Simulation summary

Q: What does r²SCAN give for a neutral Y vacancy (site 2 of 2) in La3Y2LuO9 (P3m1) (45-atom cell)?
A: The total magnetic moment per cell is 3 μB and the maximum site-projected spin moment is 0.280 μB.

Task: estimate the GGA-PBEsol result for Pt5Co (P-62m).
Answer: volume per atom 14.5 Å3/atom

Q: What does GGA-PBEsol give for a neutral selenium-on-lead antisite (next to 4 Se and 1 Te) in Cd6Pb2Se5Te3 (P1) (32-atom supercell, elemental reference states)?
A: The formation energy is 1.30 eV.

Task: estimate the LDA result for indium-site zinc in InTe (Fm-3m) (1-in-16 replacement) (remark: doubtful: it includes the strain energy of another functional's geometry).
Answer: substitution energy 0.47 eV